BiIn2GaO6 (R3) was studied in SevenNet-l3i5 (machine-learned potential), where its lowest optical phonon at the zone centre (negative if imaginary) equals 97.17 cm⁻¹.